DFT results

Within OFR2, BaSrAgAuO4 in P-1 is found to have an energy of mixing from Sr2AgAuO4 and Ba2AgAuO4 in the C2/m structure of 2.512 meV/atom.